Simulation summary

Q: What does HSE06 give for CaCd2Sb2 [P-3m1]?
A: The theoretical least direct gap is 0.87 eV, the theoretical band gap with spin-orbit coupling is 0.56 eV and the theoretical least direct gap with spin-orbit coupling is 0.64 eV.

Q: What does r²SCAN give for Y2IrAgGa4 [Amm2]?
A: The interband ε2 (3 eV) is 16 and the interband ε2 (5 eV) is 9.7.

Task: estimate the r2SCAN+rVV10 result for LiBaPmSe3 [P2_1/m].
Answer: mean Bader charge (Li) 0.87 e, mean Bader charge (Ba) 1.47 e, mean Bader charge (Pm) 1.87 e and mean Bader charge (Se) -1.40 e

Task: estimate the r²SCAN result for Ca3Tl5 [Cmcm].
Answer: reflectance (450 nm) 67 %, reflectance (550 nm) 73 %, reflectance (633 nm) 74 % and reflectance (650 nm) 75 %